a single gas-phase pair of neutral Zn and Ta atoms (lowest electronic state found, relative to the separate atoms) was studied in scalar-relativistic r2SCAN (remark: not checked against measurements), where its V(r = 0.8 Å) equals 428.9 eV and its V(r = 0.9 Å) equals 255.8 eV.
Within r2SCAN+rVV10, the reaction GeH4(g) + H* → GeH3* + H2(g) (exchange with a surface group; the molecule's H atom bonds to the surface group's H atom, and the rest of the molecule stays on the surface) at a surface Ga atom on H-covered GaN(0001) (H on three top atoms in four, 1.05 nm² cell) is found to have a d(H–H) at the TS (bond formed) of 0.79 Å, a TS bond length of the Ge–H bond that is cleaved of 2.49 Å, a TS bond length of the Ga–H bond that is cleaved of 2.06 Å and a lower bound on the size of the imaginary frequency along the reaction coordinate at the TS of 208 1/cm.
Within harmonic transition-state theory on optB88-vdW//rev-vdW-DF2, the reaction CH2NC* → CH2* + CN* on N-terminated ε-TaN(10-11) (remark: the same calculation in rev-vdW-DF2 missed its lab check on barriers) is found to have a log10(k$_f$/s⁻¹) at 200 °C of 4.3, a log10(k$_f$/s⁻¹) at 300 °C of 5.9, a log10(k$_f$/s⁻¹) at 400 °C of 7.1 and a lg(k$_{rev}$/s⁻¹) at 300 °C, site-normalised, unit coverages of -2.9.
An ordered monolayer of the phosphonic acid C4H11O3P (R-PO(OH)2 → RPO3H* + ½ H2, R = butyl) on clean tungsten (110) surface (4.72 molecules per nm², 1 per cell) was studied in rev-vdW-DF2, where its number of gauche defects in the chains equals 0 per cell, its mean number of adsorbate–substrate bonds equals 3 per molecule and its mean O_ads–W_surf bond length equals 2.27 Å.
Within r2SCAN meta-GGA, a Zn atom (bonded to 4 O; 2.58 Å from the defect) at interstitial H (charge +1; as a hydroxyl; nearest metals Zn at 2.5 Å, Ga at 2.6 Å, Zn at 2.6 Å, In at 2.6 Å and In at 2.8 Å) in amorphous InGaZnO4 of low density (4.75 g/cm³) (remark: not checked against measurements; a learned potential made the glass; without the cell's charged background, about 0.2 eV higher per unit of positive charge; with the core hole its sign may differ) is found to have an initial-state Zn 1s core-level shift (CLS) from the mean Zn binding energy in the defect-free film of 0.17 eV and an initial-state ΔBE(Zn 1s) vs. the same atom without the defect of 0.37 eV.
Within scalar-relativistic r2SCAN, a single gas-phase pair of neutral Ar and Nb atoms (lowest electronic state found) is found to have a highest occupied one-electron energy level at an internuclear separation of 1.2 Å of -3.98 eV, a highest occupied one-electron energy level at an internuclear separation of 1.3 Å of -3.76 eV, a highest occupied one-electron energy level at an internuclear separation of 1.4 Å of -3.52 eV, a highest occupied one-electron energy level at an internuclear separation of 1.5 Å of -3.39 eV, a highest occupied one-electron energy level at an internuclear separation of 1.6 Å of -3.30 eV and a highest occupied one-electron energy level at an internuclear separation of 1.8 Å of -3.27 eV.
Within r2SCAN + Landauer transport, Mn at the Σ13 (510)[001] symmetric tilt grain boundary in fcc Cu (substituting for Cu, 1.02 solute atoms per nm²) (remark: this method missed its lab check on pure metals' clean boundaries; the functionals differ widely on the added resistance; what a magnetic solute adds depends strongly on the functional; may not be converged) is found to have a ΔRA relative to the clean boundary of 0.017 fΩ m², a specific resistance (resistance × area) of 0.129 fΩ m², an average reflection probability R of 12.7 % and a Landauer conductance per unit area of 0.9856 ×10¹⁵ S/m².
the fragmentation of gaseous Al(OH)$_3$ into Al(OH)$_2$ and OH⁻ upon electron capture was studied in B2GP-PLYP-D3(BJ)//ωB97X-D3(BJ) (remark: not checked against measurements), where its thermochemical threshold at 0 K equals 3.76 eV.
An ordered monolayer of the phosphonic acid C18H39O3P (R-PO(OH)2 → RPO3H* + H*, R = octadecyl, H* on a surface anion) on pristine ($\bar{1}$11) facet of monoclinic-phase HfO$_2$ (4.58 molecules per nm², 2 per cell) was studied in rev-vdW-DF2 (remark: this kind of calculation missed its lab check; such tilts were far too large; a proton has passed between the heads, so the equation gives their average form), where its mean θ$_{tilt}$ (tail axis to surface normal) equals 39 degrees.
Within r2SCAN+rVV10//rev-vdW-DF2, the reaction Mo(NH2)Cp2* → Mo(NH2)(Cp)* + (Cp)* on Mo/N-terminated β-Mo2N(001) (remark: the same calculation in rev-vdW-DF2 missed its lab check) is found to have an E$_{TS}$ − E$_{IS}$, with the adsorbed reactant as initial state of 0.77 eV.
a single gas-phase pair of neutral Ti and Zn atoms (lowest electronic state found, relative to the separate atoms) was studied in scalar-relativistic PBE0 (remark: not checked against measurements), where its V(r = 1.8 Å) equals 3.567 eV, its V(r = 2 Å) equals 1.424 eV, its V(r = 2.2 Å) equals 0.360 eV and its V(r = 2.4 Å) equals -0.123 eV.
An O atom (bonded to 2 In and 2 Zn; 3.98 Å from the defect) at an O vacancy holding one H (charge +1; as H on metal; the missing O was bonded to 3 In and 1 Zn; nearest metals Zn at 1.9 Å, In at 2.2 Å, In at 2.6 Å, In at 2.7 Å and Zn at 2.7 Å) in amorphous InZnO_x (In/Zn = 1/1) was studied in LAK on r2SCAN geometries (remark: such values missed their lab check; a learned potential made the glass), where its NQCC C_Q for ¹⁷O equals 2.72 MHz.
Within transition-state theory on PBEsol, Mo/Ti(0001) (single adatom, 1.5% biaxial tensile strain) (remark: not checked against measurements; functionals disagree on its spin; the prefactor is assumed, and may be tenfold off) is found to have an atomic exchange rate per path, adatom with surface atom, at 25 °C of 1.1e+06 s⁻¹, an atomic exchange rate per path, adatom with surface atom, at 100 °C of 1.9e+07 s⁻¹, an atomic exchange rate per path, adatom with surface atom, at 250 °C of 5.1e+08 s⁻¹ and an atomic exchange rate per path, adatom with surface atom, at 400 °C of 3.2e+09 s⁻¹.
Within optB88-vdW//rev-vdW-DF2, the Sc/Si-terminated ScSi(010) surface with a layer of adsorbed NH$_3$ (lattice parameters c < a < b) (1.16 nm² cell) (remark: not checked against measurements; the program warned about an electronic state) is found to have an average adsorption energy per adsorbate at a coverage of 5.2 nm⁻² (negative if bound) of -1.01 eV, an average adsorption energy per adsorbate at a coverage of 6.9 nm⁻² (negative if bound) of -0.98 eV and an average adsorption energy per adsorbate at a coverage of 7.7 nm⁻² (negative if bound) of -0.86 eV.
Within r2SCAN meta-GGA, O vacancy in amorphous HfO$_2$ stack with TiN(111) electrodes and 5.2 extra O per nm² (1.6 Å from the electrode's outer plane at interface 2, at a site bonded to 3 Hf + 3 Ti, 8.6×10¹³ per cm²) (remark: one site in one model; the oxide holds a little charge at the Fermi level; only its sign was checked against measurements) is found to have an electron Schottky barrier shift (positive if the effective work function rises) of -0.17 eV.
gaseous Al(O2CH)2⁻ (singlet, rearranged, anion of: bis(formato)aluminium) was studied in ωB97X-D3(BJ), where its Hirshfeld charge q(Al) equals 0.03 e.